First-principles data

Crystal & Symmetry & System & Method & Result \\
\hline
Fe3Ir3Co8 & Cmmm & +3% uniaxial strain along [010], other dimensions held & r2SCAN & density of states within about 0.4 eV of the Fermi level 0.724 states/eV per atom; spin polarisation near the Fermi level -47.23 %; largest spin moment on one atom 3.181 μB; energy relative to the unstrained cell 8.956 meV/atom; uniaxial stress, positive in tension 7.729 GPa \\
Ta3WAs4 & P-1, No. 2 & - & TM & density of states within about 0.4 eV of the Fermi level 0.409 states/eV per atom \\